formula & space group & functional & mean atomic volume [Å³/atom] \\
\hline
Fe$_{3}$MoO$_{6}$ (iron molybdenum oxide) & R-3 & HSE06 hybrid DFT & 11 \\